Calculated properties

hexagonal Hf2PdAl3 (P6_3/mmc) by r2SCAN => fractional change in magnetic moment per fractional change in volume 1.76, bulk modulus under hydrostatic loading 140 GPa
SrAl3 (P63/mmc) by r2SCAN => (ρλ)_max (worst transport axis) 18.9 ×10⁻¹⁶ Ω m²
hexagonal germanium(II) iodide (P6_3mc) by r2SCAN+rVV10 => pressure coefficient of the band gap dE_g/dP -63.0 meV/GPa, calculated derivative of the band gap with respect to ln V 1.08 eV, calculated dE_g^dir/d ln V 2.40 eV, bulk modulus under hydrostatic loading 17.2 GPa
Cs2UW3O12 (P2/m) by r2SCAN+U => magnetization M 0.1 Bohr magnetons per atom
trigonal Gd2CI2 (P-3m1) by r2SCAN+rVV10 => VBM-referenced center of mass of the occupied I 5p partial DOS -2.60 eV
orthorhombic La3SnN2 (Pmmn), Sn-119 Moessbauer spectrometry by r2SCAN+rVV10 => isomer shift (IS) at the Sn site relative to CaSnO3 or SnO2 2.08 mm/s, QS(Sn) -1.98 mm/s, V_zz at the Sn nucleus 23.6 ×10²¹ V/m², Sn quadrupolar asymmetry parameter η_Q 0.26
half-Heusler ErPtBi by r2SCAN => shear elastic modulus 47.5 GPa, Young modulus 123 GPa, Poisson's ratio 0.30, density 12.9 g/cm³, bulk modulus under hydrostatic loading 102 GPa, universal anisotropy factor A_U 0.00
Ba6As2PS (P21/c) by r2SCAN+rVV10 => Ba 5d partial density of states at the Fermi level per eV per Ba atom 0.38, As 4s partial density of states at the Fermi level per eV per As atom 0.012, As 4p partial density of states at the Fermi level per eV per As atom 0.087, P 3p partial density of states at the Fermi level per eV per P atom 0.086, S 3p partial density of states at the Fermi level per eV per S atom 0.045